{"formula": "monoclinic Mg8Si3GeO16", "sg": "Pm", "xc": "BLYP+D3(BJ)", "remark": "doubtful: it includes the strain energy of another functional's geometry", "energy of mixing from Mg2SiO4 and Mg2GeO4 in the Pnma structure [meV/atom]": 3.418}
{"formula": "monoclinic Mg8SiGe3O16", "sg": "Pm", "xc": "PBE0", "remark": "doubtful: it includes the strain energy of another functional's geometry", "energy of mixing from Mg2SiO4 and Mg2GeO4 in the Pnma structure [meV/atom]": 2.495}
{"formula": "orthorhombic Mg4SiGeO8", "sg": "Pmc2_1", "xc": "HSE", "remark": "doubtful: it includes the strain energy of another functional's geometry", "energy of mixing from Mg2SiO4 and Mg2GeO4 in the Pnma structure [meV/atom]": 3.346}